{"compound": "TiBr4 on clean RuAl(110)", "system": "non-dissociative adsorption, θ = 1.00 nm⁻²", "method": "vdW-DF2", "remark": "partly dissociated, with a bond stretched by over 18%; at best metastable, as a reacted form is lower in r2SCAN+rVV10", "shortest Ti-Ru bond length between adsorbate and surface [Å]": 2.19}